Computed values

According to r2SCAN+rVV10, FrCeS₂ (R-3m, No. 166) has a heat of formation of -2.08 eV/atom. At the DFT-r2SCAN level, HfCo4Ga (F-43m) shows a magnetization M of 1.03 μ_B/atom. According to DFT-r2SCAN, Ca₂LaAl₉ (R-3m, No. 166) has a cell volume per atom of 20.5 Å^3/atom. At the r2SCAN+rVV10 level, PmPdSb (F-43m, No. 216) shows an electron effective mass of 0.54 m₀.